amorphous InGaZnO4 (cooled at 270 K/ps), O atom (bonded to 3 Ga; 2.22 Å from the defect) at an O vacancy holding one H (charge -1; as H on metal; the missing O was bonded to 2 In and 2 Ga; nearest metals Ga at 1.8 Å, Ga at 2.3 Å, In at 2.5 Å, Zn at 3.4 Å and In at 3.5 Å) by DFT-r2SCAN (remark: such values missed their lab check; a learned potential made the glass; the structure isn't a minimum in HSE06; it may ionize in a larger cell; metals trap two of the electrons, and in HSE06 such forms are almost never as stable as charge +1; includes a lasting rearrangement of the glass) → quadrupole coupling C_Q of ¹⁷O 5.15 MHz, field-gradient asymmetry η 0.70